DFT results

crystal  space group  functional  result
As₂Cd₂Sr  P3̄m1, #164  r2SCAN+rVV10  computed direct gap Eg,dir 0.737 eV
Ga₄O₈Sn  C2/m, #12  MACE-MPA-0 (machine-learned potential)  V/N 12.0 Å^3/atom